First-principles data

gaseous InHI, name: hydridoiodoindium by r2SCAN-D4//ωB97X-D3(BJ) (remark: not checked against measurements; probably a little low, as the bonds to iodine come out too short) → vertical electron affinity 1.61 eV, anion vertical electron detachment energy (VEDE) 2.41 eV
gaseous CrOF2, name: difluorooxochromium by CCSD(T)//ωB97X-D3(BJ) (remark: not checked against measurements) → vertical electron affinity 1.64 eV, adiabatic electron affinity (EA_a) 2.21 eV, anion vertical electron detachment energy (VEDE) 2.80 eV
gaseous AsN, name: arsenic mononitride by PBE0-D3(BJ)//ωB97X-D3(BJ) (remark: not checked against measurements) → vertical electron affinity 0.44 eV, adiabatic electron affinity (EA_a) 0.59 eV, anion vertical electron detachment energy (VEDE) 0.68 eV
gaseous CrOBr3, name: tribromooxochromium by B2GP-PLYP-D3(BJ)//ωB97X-D3(BJ) (remark: not checked against measurements; spin-contaminated) → vertical electron affinity 4.30 eV, adiabatic electron affinity (EA_a) 4.74 eV
gaseous Ni(EtCp)2, name: bis(ethylcyclopentadienyl)nickel by r2SCAN-D4//ωB97X-D3(BJ) (remark: not checked against measurements) → vertical electron affinity 0.02 eV, AEA (anion rearranges) 0.45 eV, E(neutral) − E(anion) at the rearranged anion geometry 1.42 eV
gaseous HfCl, name: hafnium monochloride by r2SCAN-D4//ωB97X-D3(BJ) (remark: not checked against measurements; not a one-electron transition, so may not be a spectrum's first strong band) → vertical electron affinity 0.62 eV
gaseous CFCl2I, name: dichlorofluoroiodomethane by CCSD(T)//ωB97X-D3(BJ) (remark: not checked against measurements) → vertical electron affinity 0.42 eV, adiabatic electron affinity (EA_a) 1.53 eV
gaseous VO(OH)2, name: dihydroxooxovanadium by B2GP-PLYP-D3(BJ)//ωB97X-D3(BJ) (remark: not checked against measurements; spin-contaminated) → vertical electron affinity 0.40 eV
gaseous IrO2I, name: iododioxoiridium by B2GP-PLYP-D3(BJ)//ωB97X-D3(BJ) (remark: not checked against measurements; probably a little low, as the bonds to iodine come out too short) → vertical electron affinity 1.73 eV, anion vertical electron detachment energy (VEDE) 3.23 eV
gaseous AlF2Cl, name: chlorodifluoroaluminium by CCSD(T)//ωB97X-D3(BJ) (remark: not checked against measurements) → vertical electron affinity 0.13 eV, adiabatic electron affinity (EA_a) 1.08 eV, anion vertical electron detachment energy (VEDE) 2.33 eV
gaseous Ni(MeCp), name: (methylcyclopentadienyl)nickel by PBE0-D3(BJ)//ωB97X-D3(BJ) (remark: not checked against measurements) → vertical electron affinity 0.68 eV
gaseous Ni(CO)3, name: tricarbonylnickel by B2GP-PLYP-D3(BJ)//ωB97X-D3(BJ) (remark: not checked against measurements; spin-contaminated) → vertical electron affinity 0.51 eV, adiabatic electron affinity (EA_a) 0.88 eV, anion vertical electron detachment energy (VEDE) 0.95 eV